Simulation summary

With LDA+SOC, we obtain for Sb substituting for Ge (site 1 of 3) in SnGe [P3m1] (1 in 12) a N(E) within ~0.4 eV of E_F of 0.191 states/eV per atom.
With DFT (r2SCAN), we obtain for a neutral La interstitial in La2MgIn9 [P-3m1] (36-atom cell) a largest host-atom relaxation distance of 3.786 Å.
With rev-vdW-DF2, we obtain for a neutral Zn vacancy defect (Vac_Zn) in C15 HfZn₂ [Fd3̄m] (24-atom supercell) (remark: doubtful) a N(E) within ~0.4 eV of E_F of 0.954 states/eV per atom.
Calculations on Cd₆Zn₄S₆TeSe₃ [P1] with Stillinger-Weber (force field) yield a transverse elastic wave velocity in the polycrystal of 2.604 km s⁻¹ and a θ_D from the mean sound velocity of 297.9 K.
With PBE+D3(BJ), we obtain for a sheet of W3S5Te [Cm] (2 layers) a nearest-neighbor distance averaged over all atoms of 2.443 Å, a vertical height h between the lowest and highest atoms of 9.872 Å and an average interlayer spacing of 6.330 Å.
Calculations on NbW₄ (010) [Fmmm] (6.7 Å thick) with DFT (PBEsol) yield a N(E) within ~0.2 eV of E_F of 0.885 states/eV per atom.
With PET-OMat-S (machine-learned potential), we obtain for Mg6SbAs3 [R-3m] (remark: doubtful: the cell and its end members may not have kept one structure) an enthalpy of mixing ΔH_mix from the Pn3̄m end members Mg₃As₂ and Mg₃Sb₂ of -0.229 meV per atom.
With DFT (PBEsol), we obtain for K₂PtH₄ [I4/mmm] an average volume per atom of 17.8 Å³/atom.
With DFT (r2SCAN), we obtain for 1T-TiSe2 [P-3m1] (remark: doubtful: it includes the strain energy of another functional's geometry) a ΔE_f of -1.27 eV per atom.
Calculations on CaZn₂Sb₂ (101̄1) [P3̄m1] (13.8 Å thick) with DFT (PBE) yield an E_surf of 0.28 J/m^2.
Calculations on AuZr₂ (001) [I4/mmm] (17.1 Å thick) with SevenNet-l3i5 (machine-learned potential) yield an E_surf of 1.67 J/m^2.
Calculations on a substitutional Co impurity (Co_Au) in Au (gold) [Fm3̄m] (x_Co = 3.7%) with WC yield a N(E) within ~0.4 eV of E_F of 0.384 states/eV per atom, a spin polarization near E_F of -32.80 %, a total magnetization of the cell of 1.288 μB and a largest atomic spin magnetic moment of 1.700 μB.
With DFT (LDA), we obtain for RbGaF4 [I-4m2] a cell length a of 7.451 Å, a unit-cell edge length c of 3.442 Å, a density of 4.018 g/cm³, a nearest-neighbor distance averaged over all atoms of 1.967 Å and a minimum interatomic distance of 1.816 Å.
With SevenNet-l3i5+D3(BJ) (machine-learned potential), we obtain for La₃YO₄I₄ [I4mm] an average volume per atom of 25.6 Å³/atom.
With DFT (PBEsol), we obtain for RbTlO [P4/nmm] a cell length a of 5.076 Å and a unit-cell edge length c of 7.196 Å.
With GFN1-xTB (tight binding), we obtain for In substituting for Ti in TiMoS4 [P-6m2] (1 in 4) (remark: doubtful: it relaxed to a cell whose proportions differ from the given one's by over 8%) a N(E) within ~0.4 eV of E_F of 0.561 states/eV per atom.